Simulation summary

Crystal	Space group	Functional	Shear modulus μ [GPa]	Elastic modulus (E) [GPa]
triclinic Sr15Cu8Ir8SbO48	P1, no. 1	r2SCAN+U	52	138
rhombohedral Hf4CN3	R-3m, no. 166	r2SCAN+rVV10	185	454